First-principles data

- CsScTe2 (space group R-3m, No. 166): DFT (PBEsol) hole effective mass (harmonic mean over directions) 0.275 m_e
- GeHfO3 (space group R3m, No. 160): DFT (r2SCAN) hole effective mass (harmonic mean over directions) 1.480 m_e
- Li2MnBr2Cl2 (space group Cmmm, No. 65), 1 + 1 superlattice: WC (remark: doubtful) hole effective mass (harmonic mean over directions) 1.521 m_e
- HfTiZr2S2Se6 (space group Pm), 1 + 1 superlattice: LAK hole effective mass (harmonic mean over directions) 0.333 m_e
- ordered Si0.5Ge0.5O2 (space group P2221, No. 17), 4 + 4 superlattice: LAK hole effective mass (harmonic mean over directions) 4.525 m_e
- MgAl2Se2S2 (space group P-4, No. 81), 2 + 2 superlattice: DFT (r2SCAN) hole effective mass (harmonic mean over directions) 1.322 m_e
- Rb2Pt3Se4 (space group Fmmm): DFT (PBEsol) hole effective mass (harmonic mean over directions) 0.648 m_e, highest Γ-point phonon frequency of the simulation cell 237.7 cm⁻¹
- Al2SbAs (space group P-421m), 2 + 2 superlattice: DFT (PBEsol) hole effective mass (harmonic mean over directions) 0.390 m_e, polycrystalline shear modulus in the Voigt-Reuss-Hill approximation 20.69 GPa, E_VRH 55.33 GPa, 50th-percentile optical transition energy 3.792 eV, νH 0.337, empirical Vickers hardness estimate 3.124 GPa
- Ca2PN3 (space group Cmc21, No. 36): LMBJ hole effective mass (harmonic mean over directions) 1.868 m_e
- scheelite-type SrMoO4: MS-PBEl hole effective mass (harmonic mean over directions) 2.601 m_e
- Ca2MoWO8 (space group P2/c, No. 13), 2 + 2 superlattice: DFT (r2SCAN) hole effective mass (harmonic mean over directions) 2.196 m_e
- SrAgBiS3 (space group P21/m): DFT (PBEsol) (remark: doubtful) hole effective mass (harmonic mean over directions) 1.293 m_e